DFT results

r²SCAN molecular dynamics predicts that one impact of a neutral 35 eV Ar atom on restructured amorphous Si<sub>3</sub>N<sub>4</sub> with fluorine and NH (impinging along the normal, 0.1 Å off the middle of the widest gap between top atoms, lateral distances 0.24 Å to H sitting 1.7 Å below the top and 0.37 Å to N sitting 2.5 Å below the top, 0 K slab, depths referenced to the host's top atom (positive below, negative above)) (remark: one trajectory, not a mean; a learned potential made the glass) has a potential energy gained by the system at time 1 fs of -0.05 eV, a potential energy gained by the system at time 6 fs of 0.03 eV, a potential energy gained by the system at time 11 fs of 1.11 eV, a potential energy gained by the system at time 16 fs of 5.51 eV, a potential energy gained by the system at time 21.5 fs of 11.12 eV and a potential energy gained by the system at time 22.5 fs of 11.42 eV. r²SCAN molecular dynamics predicts that the recoil ejection of HfCl from the surface of amorphous HfO<sub>2</sub> (6.7 OH per nm²) after substitution of Cl for OH at 5.0 per nm² (13.25 eV kick of the HfCl group as a whole away from the surface along its normal, attached through 3 Hf-O and 2 Hf-Cl bonds, Hf 2.36 Å below the topmost atom, 1.19 nm² cell at 0 K, one trajectory) (remark: may be off, as the trajectory didn't conserve energy well; a learned potential made the glass) has a potential energy gained by the system at time 200.73 fs of 10.50 eV and a potential energy gained by the system at time 265.23 fs of 9.86 eV. r²SCAN molecular dynamics gives one impact of a neutral 25 eV Ar atom on (0001) surface of α-quartz SiO<sub>2</sub> bearing 9.7 geminal silanols per nm² (incident along the normal, aimed at a point 0.1 Å from the highest Si atom, on a line that passes 1.36 Å from O at the top and 1.42 Å from O 0.2 Å below the top, slab at 0 K, depths below the host's highest atom, negative above it) (remark: the total energy wasn't well conserved; one trajectory, not a mean) a potential energy gained by the system at time 60.6 fs of 12.93 eV, a potential energy gained by the system at time 84.6 fs of 14.11 eV, a potential energy gained by the system at time 108.6 fs of 12.98 eV, a potential energy gained by the system at time 132.6 fs of 12.36 eV, a potential energy gained by the system at time 156.2 fs of 9.61 eV and a potential energy gained by the system at time 197.2 fs of 10.17 eV. r²SCAN molecular dynamics gives the recoil ejection of Cu from the surface of clean Cu(111) surface after addition of 6.1 O/nm² (0 K, 0.66 nm² cell, one trajectory: Cu kicked outward along the normal with 7.139 eV, 9 Cu-Cu and 1 Cu-O bonds to the surface, 1.13 Å below the topmost atom) a potential energy gained by the system at time 12.89 fs of 0.55 eV, a potential energy gained by the system at time 23.27 fs of 0.73 eV, a potential energy gained by the system at time 36.31 fs of 1.72 eV, a potential energy gained by the system at time 47.91 fs of 2.54 eV, a potential energy gained by the system at time 63.17 fs of 3.26 eV and a potential energy gained by the system at time 80.34 fs of 3.79 eV.